First-principles data

Calculations on TiNi<sub>3</sub> in P6<sub>3</sub>/mmc, #194 with r2SCAN yield a spin polarisation of the current, negative for the minority spin of 0.00 %, a lowest plasma frequency of any direction of 2.07 eV, a highest plasma frequency of any direction of 2.57 eV, a resistivity times mean free path of 36.4 10⁻¹⁶ Ω m², a resistivity times mean free path, along the best axis of 21.6 10⁻¹⁶ Ω m² and a resistivity times mean free path, along the worst axis of 55.3 10⁻¹⁶ Ω m². With HSE06, we obtain for Ca<sub>2</sub>Fe<sub>2</sub>N<sub>3</sub> in C2/m, #12 a calculated least direct gap of 1.59 eV. Calculations on Ti3C2Se in P-3m1 with PBEsol yield a density of 5.64 g/cm³, an energy above competing phases of 64 meV/atom and a states at Fermi level of 0.36 per eV per atom. Calculations on Ba<sub>2</sub>OSe in P3<sub>1</sub>21, #152 with r2SCAN+rVV10 yield a formation energy of -2.50 eV/atom.